MoWVReS8 in Cm by r²SCAN+rVV10 (remark: doubtful: it includes the strain energy of another functional's geometry) => formation energy -1.01 eV per atom
rhombohedral BiFeO3 in R3c, chromium on the iron site, 1 out of 6 by vdW-DF-cx => net spin moment of the cell 2 μB, largest spin moment on one atom 3.703 μB